Within r2SCAN, NiMo9Si6 (space group I-42m, no. 121) is found to have a real part of the relative permittivity at 633 nm of -2.8 and an ε2 at 633 nm of 27.